First-principles data

Formula & Symmetry & Case & Theory & Remark & Result \\
\hline
SiO2 on 4H-SiC(11-20) & - & O atom (bonded to 2 Si at 1.61 to 1.62 Å with an angle of 130°; 4.1 Å into the amorphous SiO2 from the interface) in a stack & hybrid DFT (HSE06) & one small model of the interface & net charge on O from ground-state IAO population analysis -0.93 e \\
H-doped In₂O₃ (Ia-3, 4.17% of O sites substituted, 1.9×10²¹ cm⁻³) & - & periodically repeated neutral dopants, lattice constants fixed at the undoped r2SCAN values, no SOC & HSE06 on r²SCAN geometries & not checked against measurements & computed mean energy of the in-gap impurity band above the valence band maximum 0.06 eV; computed in-gap impurity band minimum (energy above the VBM) 0.02 eV; computed E_max(in-gap impurity band) − E_v 0.090 eV; filling fraction of the dopant-induced band in the gap 100 %; weight of the in-gap impurity states on the H site 10 %; fraction of the in-gap impurity band localized on the nearest neighbors of H 7 % \\
CO-covered Ru/Si-terminated RuSi(110) in the CsCl structure & - & 0.97 nm² surface supercell & optB88-vdW//rev-vdW-DF2 & not checked against measurements; a forced packing, past saturation & average adsorption energy per adsorbate at a coverage of 13.4 nm⁻² (negative if bound) -0.80 eV; average adsorption energy per adsorbate at a coverage of 14.4 nm⁻² (negative if bound) -0.63 eV \\
gaseous AsCl2(OMe) & - & - & PBE0-D3(BJ) & - & μ 1.31 D; E(HOMO) -8.55 eV; computed frontier orbital energy gap 7.11 eV; zero-point vibrational energy 118.1 kJ mol⁻¹; standard entropy S° at 298 K 363 J/(mol K); strongest infrared absorption peak, harmonic wavenumber 1080 cm-1 \\
gas-phase reaction Hf(CH3O)(MeCp)2(CH3) + Si(NH2)4 → Hf(NHSi(NH2)3)(MeCp)2(CH3) + CH3OH & - & second reactant: a molecular model of an amino group; surface modeled: silicon nitride & ωB97X-D3(BJ) & - & d(Hf–N) of the new bond in the first product 2.07 Å; Mayer bond order of the new Hf-N bond in the first product 1.06; first product's Hirshfeld charge on hafnium 0.55 e; length of the new hydrogen–oxygen bond in the second reaction product 0.96 Å; H–O Mayer bond order in the second product (new bond) 0.98 \\
asymmetric 54.0° grain boundary (-2 -11 8)/(-4 -1 2) (Σ63) in fcc Rh & - & - & DFT-PBEsol & not checked against measurements & grain-boundary energy γ_GB 1.78 J/m2 \\
solution equilibrium Cl^- + [Ti(H₂O)₆]^3+ <=> [TiCl(H₂O)₅]^2+ + H₂O with water as the solvent & - & - & ωB97M-V/SMD//B3LYP-D4 with no outer waters & this method missed its lab check; the method's mean absolute error on like measurements is 8.1 log units & log K for binding at 25 °C 11.1; standard Gibbs energy of reaction (Δ_rG°) at 25 °C -63.1 kJ mol⁻¹ \\
cubic TiN & Fm-3m & constant hydrostatic P = −2 GPa, tension ∥ [100], other σ_ij relaxed, σ and ε referenced to the state under P alone & DFT (r2SCAN) & - & ε_trans (⊥ load, ⊥ [010]) at ε_axial = +1% -0.2 %; ε_trans (⊥ load, ⊥ [010]) at ε_axial = +2.5% -0.4 %; ε_trans (⊥ load, ⊥ [010]) at ε_axial = +5% -0.8 %; ε_trans (⊥ load, ⊥ [010]) at ε_axial = +7.5% -1.1 % \\